| Crystal | Space group | Functional | Theoretical largest eigenvalue gap in the neighborhood of the Fermi level [eV] | Theoretical HOMO-LUMO energy gap ΔE_HL [eV] |
|---|---|---|---|---|
| InSc2N3 | P2/m | DFT-r2SCAN | 1.213 | 1.213 |